Computed values

Within TPSS, low cristobalite (silica) (under +4.5% shear between [001] and [100]) (remark: doubtful: the cell may not be fully relaxed) is found to have a directional harmonic mean hole mass ⟨1/m$_h$*⟩⁻¹ of 1.827 m_0.

Within MS0, Ba$_2$CaSe$_2$F$_2$ (P$\bar{4}$m2, #115) is found to have an E$_{form}$ of -2.89 eV atom⁻¹.

TiSSe (Cm, #8) was studied in rev-vdW-DF2, where its E$_{form}$ equals -1.18 eV atom⁻¹.

In$_2$AgSb (Amm2, #38) was studied in MS-PBEl, where its calculated electronic band gap equals 0.00 eV.

Pd$_2$AgS$_4$ (P2/m, #10) was studied in PBEsol+DMFT, where its largest long-lived d-shell local moment in the paramagnetic state equals 0.028 μB and its largest instantaneous d-electron local moment equals 0.998 μB.

MnFe2Ga (P4/mmm) was studied in DFT-r2SCAN (remark: doubtful), where its orbital contribution to the magnetic moment of the most magnetic element equals 0.007 μB.

Within BLYP, In3Ga3P2As4 (P3m1) is found to have a calculated electronic band gap of 0.00 eV.

Within rev-vdW-DF2, Ti$_2$SnZrS$_8$ (P3m1, #156) is found to have an E$_{form}$ of -1.26 eV atom⁻¹.

Within OFR2, Cu$_4$Fe$_3$Ni (P$\bar{4}$m2, #115) (remark: doubtful: it includes the strain energy of another functional's geometry) is found to have an E$_{form}$ of 0.12 eV atom⁻¹.

CrRhPd6 (P4/mmm) was studied in DFT-r2SCAN (remark: not the ground state; doubtful), where its density of states within about 0.2 eV of the Fermi energy equals 1.159 states/eV per atom, its electron spin polarization in an energy window around E$_F$ equals 56.90 %, its isotropic shear modulus μ (Hill approximation) equals 68.25 GPa, its Hill-averaged Young's modulus equals 181.8 GPa, its stiffness matrix element C11 equals 298.7 GPa and its stiffness matrix element C12 equals 94.23 GPa.

Cs$_4$Li$_3$AgTi$_2$Te$_8$ (C2, #5) (biaxially strained by -2% in the (001) plane) was studied in DFT-r2SCAN, where its lattice constant a equals 12.97 Å, its unit-cell edge length b equals 13.13 Å, its cell parameter along the c axis equals 8.326 Å, its ρ equals 4.519 g/cm^3, its average nearest-neighbour interatomic distance equals 2.932 Å and its shortest Te nearest-neighbour distance equals 2.617 Å.

Within DFT-HSE06, Sr2YBiO2Te3 (Cm) is found to have a volume of 28.0 Å^3/atom.

Ba7Ga3O2 (Cmmm) was studied in SevenNet-l3i5 (machine-learned potential), where its volume equals 33.1 Å^3/atom.

LiHf$_2$N$_3$ (P$\bar{3}$m1, #164) was studied in DFT-PBEsol, where its directional harmonic mean hole mass ⟨1/m$_h$*⟩⁻¹ equals 0.747 m_0, its isotropic shear modulus μ (Hill approximation) equals 91.47 GPa, its Hill-averaged Young's modulus equals 227.3 GPa, its stiffness matrix element C11 equals 427.5 GPa and its stiffness matrix element C12 equals 110.1 GPa.

BaMg$_2$Si$_2$O$_7$ (C2/c, #15) was studied in r²SCAN+D3(BJ)-ATM+SOC, where its conduction-band effective mass equals 0.43 m_0.

CuNb2O6 (P42/mnm) was studied in DFT-PBEsol, where its net magnetization equals 0.11 μB per atom.

W3Ru2Ni (P4/mmm) was studied in DFT-PBEsol, where its density of states within about 0.2 eV of the Fermi energy equals 0.911 states/eV per atom, its isotropic shear modulus μ (Hill approximation) equals 139.3 GPa, its Hill-averaged Young's modulus equals 363.2 GPa, its stiffness matrix element C11 equals 567.0 GPa, its stiffness matrix element C12 equals 129.2 GPa and its stiffness matrix element C13 equals 235.7 GPa.

Ba$_2$NbO$_4$ (I4/mmm, #139) was studied in DFT-PBEsol, where its lowest zone-center optical phonon frequency (negative if imaginary) equals 89.73 cm-1.

Fe$_3$ZnCd$_2$ (P4/mmm, #123) was studied in DFT (LDA) (remark: without LO-TO splitting), where its highest phonon wavenumber at q = 0 (without LO–TO splitting) equals 268 cm-1.

ordered Ru$_2$Si$_{1.5}$Ge$_{1.5}$ (C222, #21) was studied in DFT-PBEsol, where its E$_{form}$ equals -0.51 eV atom⁻¹.

Within BEEF-vdW, Mo2CrSi6 (C222) (remark: doubtful: the gap is so narrow that the bands may be crossed or inverted) is found to have a calculated direct band gap of 0.307 eV.

Within LDA (VWN), AuCu3-type PuAl$_3$ is found to have a net magnetization of 0.00 μB per atom.

Ti$_6$CrSb$_2$ (Amm2, #38) (uniaxial [001] strain of +1%) was studied in DFT-PBEsol, where its d$_{max}$ from Sb to its first coordination shell equals 2.834 Å and its average Poisson strain equals -0.417 %.

Cd5S4Se (R3m) (+0.5% biaxial strain in the (0001) plane) was studied in DFT-PBEsol, where its volume equals 25.6 Å^3/atom.

Na2UF8 (I4/mmm) (+3.6% biaxial strain in the (001) plane) was studied in DFT-HSE06, where its calculated electronic band gap equals 4.89 eV.

In$_3$Se$_4$ (R$\bar{3}$m, #166) (at 2 GPa) was studied in HSE06+D3(BJ), where its density of states within about 0.2 eV of the Fermi energy equals 0.145 states/eV per atom.

Within DFT-HSE06, RaSb2O6 (P-31m) (-1.5% biaxial strain in the (0001) plane) is found to have a calculated electronic band gap of 4.86 eV.

Within DFT-r2SCAN, CuPTe3 (P42/mnm) (-2.25% biaxial strain in the (001) plane) is found to have a volume of 27.2 Å^3/atom.

Within DFT (LDA), LaMnNP (P4/nmm, #129) (remark: doubtful; without LO-TO splitting) is found to have a highest phonon wavenumber at q = 0 (without LO–TO splitting) of 729 cm-1.

HfSnPtSe6 (R3) was studied in rev-vdW-DF2, where its E$_{form}$ equals -0.62 eV atom⁻¹.

GeSi10C5 (P3m1) (at 12 GPa) was studied in DFT-r2SCAN, where its volume equals 11.8 Å^3/atom.

Within PET-OMat-S+D3(BJ) (machine-learned potential), wurtzite indium arsenide is found to have a lowest zone-center optical phonon frequency (negative if imaginary) of 37.37 cm-1.